DFT results

Li3AuH4O4 [Cm], sheet, 1 layer by MACE-MPA-0+D3(BJ) (machine-learned potential) => cleavage energy 1.1 J/m²
Ge₂SSe [Pmc2₁, #26], sheet, 4 layers by DFT (LDA) => cleavage energy 0.5 J/m²
2H-GaS, sheet, 4 layers by r2SCAN+D3(BJ) => cleavage energy 0.3 J/m²
Mo₃SeTe₇W [Pm, #6], sheet, 2 layers by PBE+D3(BJ) => cleavage energy 0.6 J/m²